Calculated properties

PET-OMat-S (machine-learned potential) run on Ni4Sn5Ge3 [No. 215], +2.4% uniaxial strain along [001] finished: elastic strain energy = 2.939 meV per atom, uniaxial tensile stress (negative in compression) = 2.057 GPa
SevenNet-0 (machine-learned potential) run on Sc3Se2S [No. 71], +2% uniaxial strain along [001], other dimensions held finished: elastic strain energy = 2.918 meV per atom, uniaxial tensile stress (negative in compression) = 2.314 GPa
GFN1-xTB (tight binding) run on SnSi2 [No. 141], -2.25% biaxial strain in the (001) plane finished: elastic strain energy = 7.988 meV per atom, avg. in-plane stress (+ = tension) = -2.270 GPa
GFN1-xTB (tight binding) run on SiSn [Imm2], -1.5% uniaxial strain along [001] finished: elastic strain energy = 0.904 meV per atom, uniaxial tensile stress (negative in compression) = -0.659 GPa
MACE-MPA-0 (machine-learned potential) run on Li2NaTaS4 [No. 111], +1.5% biaxial strain in the (001) plane finished: elastic strain energy = 1.585 meV per atom, avg. in-plane stress (+ = tension) = 0.513 GPa
rVV10 run on CaN2Cl2 [No. 12], +0.8% biaxial strain in the (001) plane finished: elastic strain energy = 0.334 meV per atom, avg. in-plane stress (+ = tension) = 0.268 GPa
MACE-MPA-0 (machine-learned potential) run on PbGeTe4 [I422], +0.5% biaxial strain in the (001) plane finished: elastic strain energy = 0.328 meV per atom, avg. in-plane stress (+ = tension) = 0.335 GPa
PET-OMAD-S (machine-learned potential) run on InAl3As2Sb2 [No. 160], +3% biaxial strain in the (0001) plane, other dimensions held finished: elastic strain energy = 19.04 meV per atom, avg. in-plane stress (+ = tension) = 3.492 GPa
r²SCAN+D4 run on SrCu2O2 [No. 141], -1.6% uniaxial strain along [110] finished: elastic strain energy = 0.715 meV per atom, uniaxial tensile stress (negative in compression) = -0.997 GPa
PBEsol run on half-Heusler HfPdSn [F-43m], +2.4% biaxial strain in the (111) plane, other dimensions held finished: elastic strain energy = 21.88 meV per atom, avg. in-plane stress (+ = tension) = 6.843 GPa
r²SCAN+rVV10 run on KRbIn2As2O [No. 8], +2.25% shear strain between [010] and [100] finished: elastic strain energy = 0.876 meV per atom, shear stress σs = 0.476 GPa
r2SCAN run on CdZnSnSe4 [No. 82], +2% biaxial strain in the (001) plane, other dimensions held finished: elastic strain energy = 4.876 meV per atom, avg. in-plane stress (+ = tension) = 1.361 GPa
r2SCAN run on cubic Cs2NaAlF6 [Fm-3m], +2% biaxial strain in the (001) plane finished: elastic strain energy = 1.663 meV per atom, avg. in-plane stress (+ = tension) = 0.831 GPa
WC run on MgCN2 (magnesium carbodiimide) [No. 166], -2% biaxial strain in the (0001) plane finished: elastic strain energy = 5.283 meV per atom, avg. in-plane stress (+ = tension) = -3.764 GPa
rev-vdW-DF2 run on HfTiSi2S8 [No. 119], -2.25% uniaxial strain along [100] finished: elastic strain energy = 4.777 meV per atom, uniaxial tensile stress (negative in compression) = -3.409 GPa
PBEsol run on In5As4Sb [No. 160], -1.5% uniaxial strain along [11-20] finished: elastic strain energy = 1.155 meV per atom, uniaxial tensile stress (negative in compression) = -0.902 GPa